MgCu4In [F-43m], averaged over orientations, single crystal with fully diffuse surfaces by r2SCAN with spin–orbit coupling + a Boltzmann size-effect model (remark: not checked against measurements; its bulk resistivity comes from a calculation that missed its lab check) -> electrical resistivity at T = 295 K for a square cross-section interconnect line with 5 nm width 26.6 μΩ-cm, electrical resistivity at T = 295 K for a square cross-section interconnect line with 10 nm width 17.6 μΩ-cm, electrical resistivity at T = 295 K for a square cross-section interconnect line with 20 nm width 13.1 μΩ-cm, electrical resistivity at T = 295 K for a square cross-section interconnect line with 50 nm width 10.5 μΩ-cm
palladosilicide (Pd2Si), (0001) top surface, current in that plane and perpendicular to [11-20], single crystal with fully diffuse surfaces by r2SCAN + a Boltzmann size-effect model (remark: not checked against measurements; its bulk resistivity comes from a calculation that missed its lab check; the phonons aren't converged) -> electrical resistivity at T = 295 K for a square cross-section interconnect line with 5 nm width 74.9 μΩ-cm, electrical resistivity at T = 295 K for a square cross-section interconnect line with 10 nm width 49.0 μΩ-cm, electrical resistivity at T = 295 K for a square cross-section interconnect line with 20 nm width 36.2 μΩ-cm
rhombohedral Ca2GePd3 [No. 166], averaged over orientations, single crystal with fully diffuse surfaces by RPBE + a Boltzmann size-effect model (remark: not checked against measurements; its bulk resistivity comes from a calculation that missed its lab check) -> electrical resistivity at T = 295 K for a square cross-section interconnect line with 5 nm width 63.2 μΩ-cm, electrical resistivity at T = 295 K for a square cross-section interconnect line with 10 nm width 39.6 μΩ-cm, electrical resistivity at T = 295 K for a square cross-section interconnect line with 20 nm width 27.5 μΩ-cm, electrical resistivity at T = 295 K for a square cross-section interconnect line with 50 nm width 20.4 μΩ-cm
LiCu2Si [Fm-3m], averaged over orientations, single crystal with fully diffuse surfaces by PBEsol + a Boltzmann size-effect model (remark: not checked against measurements; its bulk resistivity comes from a calculation that missed its lab check) -> electrical resistivity at T = 295 K for a square cross-section interconnect line with 5 nm width 22.7 μΩ-cm, electrical resistivity at T = 295 K for a square cross-section interconnect line with 10 nm width 14.0 μΩ-cm, electrical resistivity at T = 295 K for a square cross-section interconnect line with 20 nm width 9.48 μΩ-cm, electrical resistivity at T = 295 K for a square cross-section interconnect line with 50 nm width 6.77 μΩ-cm
tetragonal Au2Be [No. 139], (110) top surface, current along [1-10], single crystal with fully diffuse surfaces by r2SCAN + a Boltzmann size-effect model (remark: not checked against measurements; its bulk resistivity comes from a calculation that missed its lab check) -> electrical resistivity at T = 295 K for a square cross-section interconnect line with 5 nm width 25.5 μΩ-cm, electrical resistivity at T = 295 K for a square cross-section interconnect line with 10 nm width 16.4 μΩ-cm, electrical resistivity at T = 295 K for a square cross-section interconnect line with 20 nm width 12.0 μΩ-cm
L12 AgPt3 [No. 221], averaged over orientations, single crystal with fully diffuse surfaces by r2SCAN with spin–orbit coupling + a Boltzmann size-effect model (remark: not checked against measurements; its bulk resistivity comes from a calculation that missed its lab check) -> electrical resistivity at T = 295 K for a square cross-section interconnect line with 5 nm width 29.7 μΩ-cm, electrical resistivity at T = 295 K for a square cross-section interconnect line with 10 nm width 21.7 μΩ-cm, electrical resistivity at T = 295 K for a square cross-section interconnect line with 20 nm width 17.5 μΩ-cm, electrical resistivity at T = 295 K for a square cross-section interconnect line with 50 nm width 15.1 μΩ-cm
epsilon-Au3In, (100) top surface, current in that plane and perpendicular to [001], single crystal with fully diffuse surfaces, with the a axis shorter than b by r2SCAN + a Boltzmann size-effect model (remark: not checked against measurements; its bulk resistivity comes from a calculation that missed its lab check) -> electrical resistivity at T = 295 K for a square cross-section interconnect line with 5 nm width 29.4 μΩ-cm, electrical resistivity at T = 295 K for a square cross-section interconnect line with 10 nm width 20.8 μΩ-cm, electrical resistivity at T = 295 K for a square cross-section interconnect line with 20 nm width 16.3 μΩ-cm
face-centered cubic Ir, (110) top surface, current along [1-10], single crystal with fully diffuse surfaces by r2SCAN + a Boltzmann size-effect model (remark: not checked against measurements) -> electrical resistivity at T = 295 K for a square cross-section interconnect line with 5 nm width 10.3 μΩ-cm, electrical resistivity at T = 295 K for a square cross-section interconnect line with 10 nm width 7.61 μΩ-cm, electrical resistivity at T = 295 K for a square cross-section interconnect line with 20 nm width 6.15 μΩ-cm
YCo2B2 [I4/mmm], (100) top surface, current in that plane and perpendicular to [010], single crystal with fully diffuse surfaces by r2SCAN + a Boltzmann size-effect model (remark: not checked against measurements; its bulk resistivity comes from a calculation that missed its lab check) -> electrical resistivity at T = 295 K for a square cross-section interconnect line with 5 nm width 27.8 μΩ-cm, electrical resistivity at T = 295 K for a square cross-section interconnect line with 10 nm width 18.9 μΩ-cm, electrical resistivity at T = 295 K for a square cross-section interconnect line with 20 nm width 14.1 μΩ-cm
hexagonal Al3Ir [No. 194], (10-11) top surface, current in that plane and perpendicular to [-12-10], single crystal with fully diffuse surfaces by r2SCAN + a Boltzmann size-effect model (remark: not checked against measurements; its bulk resistivity comes from a calculation that missed its lab check; the lattice has imaginary phonons at 295 K in one or more functionals) -> electrical resistivity at T = 295 K for a square cross-section interconnect line with 5 nm width 98.5 μΩ-cm, electrical resistivity at T = 295 K for a square cross-section interconnect line with 10 nm width 69.1 μΩ-cm, electrical resistivity at T = 295 K for a square cross-section interconnect line with 20 nm width 51.3 μΩ-cm
hexagonal B3Ru2 [No. 194], (10-11) top surface, current in that plane and perpendicular to [-12-10], single crystal with fully diffuse surfaces by r2SCAN + a Boltzmann size-effect model (remark: not checked against measurements; its bulk resistivity comes from a calculation that missed its lab check) -> electrical resistivity at T = 295 K for a square cross-section interconnect line with 5 nm width 29.9 μΩ-cm, electrical resistivity at T = 295 K for a square cross-section interconnect line with 10 nm width 18.9 μΩ-cm, electrical resistivity at T = 295 K for a square cross-section interconnect line with 20 nm width 13.4 μΩ-cm
CsCl-type MgRh [Pm-3m], (001) top surface, current along [100], single crystal with fully diffuse surfaces by r2SCAN + a Boltzmann size-effect model (remark: not checked against measurements; its bulk resistivity comes from a calculation that missed its lab check) -> electrical resistivity at T = 295 K for a square cross-section interconnect line with 5 nm width 16.8 μΩ-cm, electrical resistivity at T = 295 K for a square cross-section interconnect line with 10 nm width 10.6 μΩ-cm, electrical resistivity at T = 295 K for a square cross-section interconnect line with 20 nm width 7.37 μΩ-cm
cubic CaCu4In [No. 216], averaged over orientations, single crystal with fully diffuse surfaces by r2SCAN with spin–orbit coupling + a Boltzmann size-effect model (remark: not checked against measurements; its bulk resistivity comes from a calculation that missed its lab check) -> electrical resistivity at T = 295 K for a square cross-section interconnect line with 5 nm width 39.3 μΩ-cm, electrical resistivity at T = 295 K for a square cross-section interconnect line with 10 nm width 26.7 μΩ-cm, electrical resistivity at T = 295 K for a square cross-section interconnect line with 20 nm width 20.4 μΩ-cm, electrical resistivity at T = 295 K for a square cross-section interconnect line with 50 nm width 16.7 μΩ-cm
orthorhombic Ca2MgPt2 [No. 71], (011) top surface, current in that plane and perpendicular to [100], single crystal with fully diffuse surfaces by r2SCAN + a Boltzmann size-effect model (remark: not checked against measurements; its bulk resistivity comes from a calculation that missed its lab check) -> electrical resistivity at T = 295 K for a square cross-section interconnect line with 5 nm width 47.4 μΩ-cm, electrical resistivity at T = 295 K for a square cross-section interconnect line with 10 nm width 29.3 μΩ-cm, electrical resistivity at T = 295 K for a square cross-section interconnect line with 20 nm width 20.0 μΩ-cm
Cu2Sb [P4/nmm], (110) top surface, current along [1-10], single crystal with fully diffuse surfaces by r2SCAN + a Boltzmann size-effect model (remark: not checked against measurements; its bulk resistivity comes from a calculation that missed its lab check) -> electrical resistivity at T = 295 K for a square cross-section interconnect line with 5 nm width 27.9 μΩ-cm, electrical resistivity at T = 295 K for a square cross-section interconnect line with 10 nm width 18.1 μΩ-cm, electrical resistivity at T = 295 K for a square cross-section interconnect line with 20 nm width 13.2 μΩ-cm
hexagonal AlC2Ti3 [No. 194], (0001) top surface, current in that plane and perpendicular to [11-20], single crystal with fully diffuse surfaces by r2SCAN + a Boltzmann size-effect model (remark: not checked against measurements; its bulk resistivity comes from a calculation that missed its lab check) -> electrical resistivity at T = 295 K for a square cross-section interconnect line with 5 nm width 29.6 μΩ-cm, electrical resistivity at T = 295 K for a square cross-section interconnect line with 10 nm width 21.3 μΩ-cm, electrical resistivity at T = 295 K for a square cross-section interconnect line with 20 nm width 16.8 μΩ-cm
MoPt [Pmma], (101) top surface, current along [010], single crystal with fully diffuse surfaces by r2SCAN + a Boltzmann size-effect model (remark: not checked against measurements; its bulk resistivity comes from a calculation that missed its lab check) -> electrical resistivity at T = 295 K for a square cross-section interconnect line with 5 nm width 20.6 μΩ-cm, electrical resistivity at T = 295 K for a square cross-section interconnect line with 10 nm width 17.4 μΩ-cm, electrical resistivity at T = 295 K for a square cross-section interconnect line with 20 nm width 15.5 μΩ-cm
orthorhombic Al2NiSc [No. 63], (011) top surface, current along [100], single crystal with fully diffuse surfaces by r2SCAN + a Boltzmann size-effect model (remark: not checked against measurements; its bulk resistivity comes from a calculation that missed its lab check) -> electrical resistivity at T = 295 K for a square cross-section interconnect line with 5 nm width 26.9 μΩ-cm, electrical resistivity at T = 295 K for a square cross-section interconnect line with 10 nm width 19.1 μΩ-cm, electrical resistivity at T = 295 K for a square cross-section interconnect line with 20 nm width 15.1 μΩ-cm
tetragonal Pd2Si2Y [No. 139], (101) top surface, current in that plane and perpendicular to [010], single crystal with fully diffuse surfaces by r2SCAN + a Boltzmann size-effect model (remark: not checked against measurements; its bulk resistivity comes from a calculation that missed its lab check) -> electrical resistivity at T = 295 K for a square cross-section interconnect line with 5 nm width 23.6 μΩ-cm, electrical resistivity at T = 295 K for a square cross-section interconnect line with 10 nm width 17.0 μΩ-cm, electrical resistivity at T = 295 K for a square cross-section interconnect line with 20 nm width 13.6 μΩ-cm
L12 Cu3Au [Pm-3m], (110) top surface, current along [001], single crystal with fully diffuse surfaces by r2SCAN + a Boltzmann size-effect model (remark: not checked against measurements; its bulk resistivity comes from a calculation that missed its lab check) -> electrical resistivity at T = 295 K for a square cross-section interconnect line with 5 nm width 20.2 μΩ-cm, electrical resistivity at T = 295 K for a square cross-section interconnect line with 10 nm width 11.7 μΩ-cm, electrical resistivity at T = 295 K for a square cross-section interconnect line with 20 nm width 7.39 μΩ-cm
LiCu2Ge [Fm-3m], averaged over orientations, single crystal with fully diffuse surfaces by RPBE + a Boltzmann size-effect model (remark: not checked against measurements; its bulk resistivity comes from a calculation that missed its lab check) -> electrical resistivity at T = 295 K for a square cross-section interconnect line with 5 nm width 27.5 μΩ-cm, electrical resistivity at T = 295 K for a square cross-section interconnect line with 10 nm width 17.9 μΩ-cm, electrical resistivity at T = 295 K for a square cross-section interconnect line with 20 nm width 13.0 μΩ-cm, electrical resistivity at T = 295 K for a square cross-section interconnect line with 50 nm width 10.1 μΩ-cm
B20 CoSi [P213], (111) top surface, current in that plane and perpendicular to [10-1], single crystal with fully diffuse surfaces by r2SCAN + a Boltzmann size-effect model (remark: not checked against measurements; its bulk resistivity comes from a calculation that missed its lab check; leaves out conduction by topological surface states) -> electrical resistivity at T = 295 K for a square cross-section interconnect line with 5 nm width 345 μΩ-cm, electrical resistivity at T = 295 K for a square cross-section interconnect line with 10 nm width 220 μΩ-cm, electrical resistivity at T = 295 K for a square cross-section interconnect line with 20 nm width 150 μΩ-cm
rock salt NTi, averaged over orientations, single crystal with fully diffuse surfaces by PBEsol + a Boltzmann size-effect model (remark: not checked against measurements; its bulk resistivity comes from a calculation that missed its lab check) -> electrical resistivity at T = 295 K for a square cross-section interconnect line with 5 nm width 25.5 μΩ-cm, electrical resistivity at T = 295 K for a square cross-section interconnect line with 10 nm width 19.2 μΩ-cm, electrical resistivity at T = 295 K for a square cross-section interconnect line with 20 nm width 16.3 μΩ-cm, electrical resistivity at T = 295 K for a square cross-section interconnect line with 50 nm width 14.7 μΩ-cm
orthorhombic Ga3Ni5 [No. 65], (111) top surface, current in that plane and perpendicular to [1-10], single crystal with fully diffuse surfaces, with the a axis shorter than b by r2SCAN + a Boltzmann size-effect model (remark: not checked against measurements; its bulk resistivity comes from a calculation that missed its lab check) -> electrical resistivity at T = 295 K for a square cross-section interconnect line with 5 nm width 39.7 μΩ-cm, electrical resistivity at T = 295 K for a square cross-section interconnect line with 10 nm width 26.3 μΩ-cm, electrical resistivity at T = 295 K for a square cross-section interconnect line with 20 nm width 19.5 μΩ-cm